DFT results

Task: estimate the r²SCAN result for amorphous InGaZnO with metal composition In:Ga:Zn = 2:2:1 in atomic ratio (remark: a learned potential made the glass).
Answer: 4-fold coordinated Ga fraction 70 %, 5-fold coordinated Ga fraction 28 % and 6-fold coordinated Ga fraction 2 %